Simulation summary

compound	system	method	remark	depth of the projectile (at 421.3 fs) [Å]
Si(100)-(2×1), with one F on each dimer atom	one impact of a neutral 50 eV Ar atom, incident at 55° from the normal, on a line that passes 1.84 Å from F 1.5 Å above the top and 1.23 Å from F 1.5 Å above the top, slab at 0 K, depths below the host's highest atom, negative above it	r²SCAN molecular dynamics	one trajectory, not a mean	-4.05